Neutral v_{Ca} (site 1 of 3) in monoclinic Ca5CoO6 (calcium cobalt oxide) [C2/m] (36 atoms/cell) was studied in DFT-r2SCAN, where its M_tot per cell equals 11 Bohr magnetons and its largest single-site spin moment (m_max) equals 2.927 Bohr magnetons.
Within r2SCAN+D3(BJ)-ATM, neutral v_{Ta} in tetragonal FrRb2TaTe4 (francium rubidium tantalum telluride) [I-42m] (32 atoms/cell) is found to have a M_tot per cell of 3 Bohr magnetons and a largest single-site spin moment (m_max) of 0.481 Bohr magnetons.
Ni substituting for Ga in wurtzite GaN [P63mc] (1 in 18) was studied in DFT (LDA), where its M_tot per cell equals 3 Bohr magnetons and its largest single-site spin moment (m_max) equals 1.593 Bohr magnetons.
Ge_{In} in trigonal InAl5Sb6 (indium aluminum antimonide) [P3m1] (site fraction 1/4) was studied in r2SCAN+rVV10 (remark: doubtful: the moment doesn't fit the electron count, so bands are partly filled on this k-mesh), where its M_tot per cell equals 0.558 Bohr magnetons and its largest single-site spin moment (m_max) equals 0.070 Bohr magnetons.
P_{S} (site 1 of 2) in monoclinic Cd5S3Se2 [Cm] (site fraction 1/9) was studied in DFT-HSE06 (remark: doubtful), where its M_tot per cell equals 0.255 Bohr magnetons and its largest single-site spin moment (m_max) equals 0.086 Bohr magnetons.
As_{Se} (site 1 of 2) in beta-selenium dioxide (site fraction 1/8) was studied in DFT-PBEsol, where its M_tot per cell equals 1 Bohr magnetons and its largest single-site spin moment (m_max) equals 0.350 Bohr magnetons.
A neutral Nb-on-Na antisite in Na3NbSe4 [I-43m] (32-atom cell) was studied in DFT-PBEsol, where its M_tot per cell equals 2 Bohr magnetons and its largest single-site spin moment (m_max) equals 0.874 Bohr magnetons.
Within PBEsol+SOC, Re_{Te} in paratellurite (tellurium dioxide) (site fraction 1/8) (remark: doubtful: the moment doesn't fit the electron count, so bands are partly filled on this k-mesh) is found to have a M_tot per cell of 2.817 Bohr magnetons, a largest single-site spin moment (m_max) of 2.086 Bohr magnetons and a magnitude of the largest atomic orbital magnetic moment of 0.182 Bohr magnetons.
Hf_{Al} in monoclinic WAlO4 (tungsten aluminum oxide) [C2/m] (site fraction 1/6) was studied in r2SCAN+rVV10 (remark: doubtful: the cell's symmetry or starting geometry may have kept it from a lower structure), where its M_tot per cell equals 1 Bohr magnetons and its largest single-site spin moment (m_max) equals 0.518 Bohr magnetons.
Within r2SCAN+D3(BJ), neutral v_{Ga} (next to 3 As and 1 P) in trigonal In2GaPAs2 [P3m1] (48 atoms/cell) (remark: doubtful: the moment doesn't fit the electron count, so bands are partly filled on this k-mesh) is found to have a M_tot per cell of 1.649 Bohr magnetons and a largest single-site spin moment (m_max) of 0.215 Bohr magnetons.
Within r2SCAN+D3(BJ)-ATM, As_{O} in geikielite (magnesium titanate) (site fraction 1/24) is found to have a M_tot per cell of 1 Bohr magnetons and a largest single-site spin moment (m_max) of 0.399 Bohr magnetons.
Ta_{Mg} in tetragonal magnesium acetylide [P4_2/mnm] (site fraction 1/16) was studied in DFT-r2SCAN, where its M_tot per cell equals 1 Bohr magnetons.
Within DFT-PBEsol, Ge_{B} (site 1 of 2) in huntite-type YAl3B4O12 (site fraction 1/8) is found to have a M_tot per cell of 1 Bohr magnetons.
Within DFT (LDA), Mn_{Ir} in cubic NaMgIrH6 (sodium magnesium iridium hydride) [F-43m] (site fraction 1/4) is found to have a M_tot per cell of 2 Bohr magnetons and a largest single-site spin moment (m_max) of 1.845 Bohr magnetons.
Within DFT-PBEsol, Se_{At} (site 2 of 3) in rhombohedral K4NaAt5 [R-3m] (site fraction 1/15) is found to have a M_tot per cell of 1 Bohr magnetons and a largest single-site spin moment (m_max) of 0.748 Bohr magnetons.
Within DFT-r2SCAN, Zr_{Y} in monoclinic YCuSe2 (yttrium copper selenide) [P2_1/c] (site fraction 1/8) is found to have a M_tot per cell of 1 Bohr magnetons and a largest single-site spin moment (m_max) of 0.549 Bohr magnetons.
Within DFT-PBEsol, neutral v_{La} in rhombohedral BaLa2RuO6 (barium lanthanum ruthenium oxide) [R-3] (40 atoms/cell) is found to have a M_tot per cell of 11 Bohr magnetons and a largest single-site spin moment (m_max) of 1.663 Bohr magnetons.
Within r2SCAN+rVV10, Ge_{In} (next to 1 As and 3 P) in trigonal In2Ga4PAs5 [P3m1] (site fraction 1/8) (remark: doubtful) is found to have a M_tot per cell of 0.361 Bohr magnetons and a largest single-site spin moment (m_max) of 0.048 Bohr magnetons.
Within DFT (LDA), Au_{Mg} in tetragonal MgZn3S4 (magnesium zinc sulfide) [I-42m] (site fraction 1/4) (remark: doubtful) is found to have a M_tot per cell of 0.102 Bohr magnetons and a largest single-site spin moment (m_max) of 0.026 Bohr magnetons.
A neutral Os-on-Sb antisite in NbOsSb [F-43m] (24-atom cell) was studied in DFT-PBEsol, where its M_tot per cell equals 1.065 Bohr magnetons and its largest single-site spin moment (m_max) equals 0.253 Bohr magnetons.
Within OFR2, neutral v_{Sr} (site 2 of 2) in tetragonal Sr5Cu2O8 (strontium copper oxide) [I4/mmm] (45 atoms/cell) (remark: doubtful: the moment doesn't fit the electron count, so bands are partly filled on this k-mesh) is found to have a M_tot per cell of 1.797 Bohr magnetons and a largest single-site spin moment (m_max) of 0.186 Bohr magnetons.
Within SOGGA, Cr_{Ag} in 3R-silver indium oxide (Cr doping level: 25%) (remark: doubtful: the moment doesn't fit the electron count, so bands are partly filled on this k-mesh) is found to have a M_tot per cell of 4.76 Bohr magnetons and a largest single-site spin moment (m_max) of 3.819 Bohr magnetons.
Within DFT-r2SCAN, Cd_{Y} (site 2 of 2) in hexagonal yttrium indium oxide [P6_3cm] (site fraction 1/6) is found to have a M_tot per cell of 1.001 Bohr magnetons and a largest single-site spin moment (m_max) of 0.122 Bohr magnetons.
Within DFT-r2SCAN, F_{O} in monoclinic NiC4N2H8O4 [C2/m] (site fraction 1/8) is found to have a M_tot per cell of 5 Bohr magnetons and a largest single-site spin moment (m_max) of 1.676 Bohr magnetons.